## FrMgFeF6 [No. 74]
r²SCAN+U results
computed band gap: 3.8 eV

## ZrRh5As [No. 123]
DFT-r2SCAN results
interband ε2 (0.5 eV): 63
interband ε2 (0.75 eV): 45
interband ε2 (1 eV): 40
interband ε2 (1.25 eV): 30
interband ε2 (1.5 eV): 22
interband ε2 (2 eV): 21

## BaAg2SiTeS3 [Cm]
r²SCAN+rVV10 results
mean Bader charge (Ag): 0.33 e
mean Bader charge (Ba): 1.50 e
mean Bader charge (Si): 2.37 e
mean Bader charge (Te): -0.73 e
mean Bader charge (S): -1.27 e

## Cs5I4Cl [No. 71]
r²SCAN+rVV10 results
hole mass (along b): 0.99 m_e
hole mass (along a): 6.2 m_e
hole mass (along c): 23 m_e